DFT results

Formula, Space group, Functional, Result
Cs6AgAu2Br3, C2/m, r²SCAN+rVV10, Cs 5p PDOS per atom integrated over occupied states 6.0; centroid of the occupied Cs 5p PDOS (E_VBM = 0) -8.56 eV; Ag 4d PDOS per atom integrated over occupied states 10; centroid of the occupied Ag 4d PDOS (E_VBM = 0) -2.79 eV; Au 5d PDOS per atom integrated over occupied states 10; centroid of the occupied Au 5d PDOS (E_VBM = 0) -2.26 eV
Li2Sb4S7, P-1, r²SCAN+rVV10, Sb 5s PDOS per atom integrated over occupied states 1.8; centroid of the occupied Sb 5s PDOS (E_VBM = 0) -8.38 eV; Sb 5p PDOS per atom integrated over occupied states 2.4; S 3p PDOS per atom integrated over occupied states 4.7; centroid of the occupied S 3p PDOS (E_VBM = 0) -2.76 eV